| crystal | symmetry | system | functional | result |
|---|---|---|---|---|
| PBrCl4 | P4/nmm | (111) surface | r²SCAN+rVV10 | specific surface energy 0.2 J/m2 |
| Fe8ScLuB2 | P6/mmm, No. 191 | - | r2SCAN | ρ 7.60 g/cm^3; E_compound − E_competing phases 64 meV atom⁻¹; cohesion energy 5.03 eV per atom; density of states at the Fermi level 0.36 per eV per atom |
| Ti3Nb2Mn5 | R-3m | no spin | r2SCAN | ρ 7.33 g/cm^3; cohesion energy 4.28 eV per atom; density of states at the Fermi level 0.934 per eV per atom |
| HfNiTe4 | P63/mmc, No. 194 | - | r²SCAN+rVV10 | net magnetization 0.0 Bohr magnetons per atom |
| CrRuTe3 | P2/c | - | r²SCAN+rVV10 | V/N 23 Å³ per atom |
| PtGe3 | P-3m1, No. 164 | - | r2SCAN | ρ 8.67 g/cm^3; E_compound − E_competing phases 39 meV atom⁻¹; cohesion energy 4.55 eV per atom; density of states at the Fermi level 0.20 per eV per atom |
| CuLu3O5 | P63/mcm, No. 193 | - | r2SCAN | calculated smallest direct gap 0.89 eV |
| Cs5GeO3N2H3 | P1, No. 1 | - | G₀W₀@r²SCAN | calculated difference between the direct and fundamental G0W0 band gaps without excitonic effects 0.13 eV |
| IrPb2O4 | P42/mbc, No. 135 | - | r2SCAN | V/N 17 Å³ per atom |
| WIn2N2 | P63/mmc, No. 194 | - | r²SCAN+rVV10 | calculated bandgap energy 0.0 eV |
| Ru7C | P-3m1 | - | r2SCAN | ΔHf 0.1 eV per atom |
| arsenic triselenide (001) | C2/m, No. 12 | - | r²SCAN+D4 | VBM depth below vacuum 5.3 eV |